WS2, PKA on the W sublattice, 2H, bonded to 6 S, 150-atom periodic cell, 0 K, lattice optimised with r2SCAN+rVV10, four-index PKA direction [-1 0.5 0.5 0.29], 24° from the closest bond, path 1.0 Å from the S atom lying 2.2 Å ahead, E_R = 20.6 eV (single run)
functional: HSE06 on r²SCAN geometries
remark: not checked against measurements
excess energy of the relaxed damaged cell over the undamaged cell: 10.28 eV